Simulation summary

Ni2GeP (Pnma)
functional: DFT-r2SCAN
nearest neighbours (Ni–P): 2.19 Å
nearest neighbours (Ni–Ge): 2.34 Å

RuAgLi2Cl8 (P2/m)
functional: DFT-HSE06
calculated band gap: 1.2 eV

Pt4Cu3CaO12 (Im-3)
functional: r2SCAN shifted to the HSE06 gap
direct absorption at 589 nm: 0.18 per μm
efficiency of an ideal solar cell 0.5 μm thick by direct absorption: 17.1 %

Ag4LaBa3 (Pm)
functional: DFT-r2SCAN
elastic constant (C11): 33.1 GPa
elastic constant (C12): 27.9 GPa
elastic constant (C13): 16.9 GPa
elastic constant (C22): 43.1 GPa
elastic constant (C23): 27.0 GPa
elastic constant (C33): 39.9 GPa

Al4Au3Ca2Ge (P-4m2)
functional: DFT-r2SCAN
permittivity at 633 nm (ε1): -7.9
permittivity at 633 nm (ε2): 13

VRb3S3 (P2_1/c)
functional: r2SCAN+rVV10
nearest neighbours (V–S): 2.27 Å
nearest neighbours (Rb–S): 3.23 Å

CuNb2Te4 (C2/m)
functional: DFT-r2SCAN
field gradient Vzz (Cu): 0.43 ×10²¹ V/m²
field gradient's asymmetry (Cu): 0.56
quadrupole coupling size (Cu): 2.28 MHz
highest NQR line (Cu): 1.20 MHz
field gradient Vzz (Nb): -3.98 ×10²¹ V/m²
field gradient's asymmetry (Nb): 0.41

C22H18O8Zn (C2)
functional: r2SCAN+rVV10
distance to the next valence band: 0.01 eV

Co3Ge4 (C2/m)
functional: DFT-r2SCAN
log moment slope with log volume: 2.40
hydrostatic bulk modulus: 129 GPa

Cu3La2 (Cmce)
functional: DFT-r2SCAN
permittivity at 633 nm (ε1): -12
permittivity at 633 nm (ε2): 18

Zn4Cu2Sr3 (P-6m2)
functional: DFT-r2SCAN
mean Bader charge (Sr): 1.35 e
mean Bader charge (Cu): -0.76 e
mean Bader charge (Zn): -0.63 e

NbZr2Si2 (P4/mbm)
functional: DFT-r2SCAN
unscreened plasma energy of free electrons: 3.65 eV
least unscreened plasma energy over polarisations: 3.39 eV
lowest plasmon: 18.32 eV
sunlight absorbed by an opaque piece: 46 %
daylight through a 10 nm film: 27 %
width of hyperbolic range: 0.00 eV

TlCsCO3 (C2/m)
functional: DFT-r2SCAN
distance to the next valence band: 0.00 eV

RuZr3O (Cmcm)
functional: DFT-r2SCAN
reflectance (450 nm): 50 %
reflectance (550 nm): 50 %
reflectance (633 nm): 52 %
reflectance (650 nm): 52 %

SnCuLaS3 (Cmcm)
functional: r2SCAN shifted to the HSE06 gap
refractive index at 589 nm (along a): 3.56
refractive index at 589 nm (along b): 3.35
refractive index at 589 nm (along c): 3.15

Li2MnHf2Se6 (C2/m)
functional: DFT-HSE06
calculated least direct gap: 1.80 eV
calculated band gap with spin-orbit coupling: 1.76 eV

Zn4Pd5Nb (P4/mmm)
functional: DFT-r2SCAN
reflectance (450 nm): 52 %
reflectance (550 nm): 60 %
reflectance (633 nm): 65 %
reflectance (650 nm): 66 %

Sn2Ta2ZrHf (I4mm)
functional: DFT-r2SCAN
elastic constant (C11): 161 GPa
elastic constant (C12): 147 GPa
elastic constant (C13): 97.4 GPa
elastic constant (C33): 261 GPa
elastic constant (C44): 43.8 GPa
elastic constant (C66): 142 GPa

Al2AgLa (R-3m)
functional: DFT-r2SCAN
interband ε2 (0.5 eV): 81
interband ε2 (0.75 eV): 44
interband ε2 (1 eV): 32
interband ε2 (1.25 eV): 27
interband ε2 (1.5 eV): 31
interband ε2 (2 eV): 25

C7H6N2 (P2_1)
functional: r2SCAN+rVV10
elastic constant (C11): 16.2 GPa
elastic constant (C12): 9.9 GPa
elastic constant (C13): 6.9 GPa
elastic constant (C22): 22.5 GPa
elastic constant (C23): 6.3 GPa
elastic constant (C33): 33.3 GPa

RuNb2Ta3 (Imma)
functional: DFT-r2SCAN
interband ε2 (3 eV): 19
interband ε2 (5 eV): 16

Mn3Co4As (I4/mmm)
functional: DFT-r2SCAN
shear modulus: 110 GPa
Young's modulus: 280 GPa
Poisson ratio: 0.27
density: 8.50 g/cm³
hydrostatic bulk modulus: 204 GPa
universal anisotropy index: 0.46

Ir3Te4Se2 (C2/m)
functional: DFT-r2SCAN
electrons per atom (filled shells, Ir 5d): 7.9
band centre from the Fermi level (filled shells, Ir 5d): -3.30 eV
electrons per atom (filled shells, Te 5s): 1.8
band centre from the Fermi level (filled shells, Te 5s): -12.33 eV
electrons per atom (filled shells, Te 5p): 4.0
band centre from the Fermi level (filled shells, Te 5p): -4.26 eV

NpCu2Ba2S5 (C2/m)
functional: r2SCAN shifted to the HSE06 gap
refractive index at 589 nm (nearly perpendicular to the bc plane): 2.67
refractive index at 589 nm (at 7° from c): 3.20
refractive index at 589 nm (along b): 3.11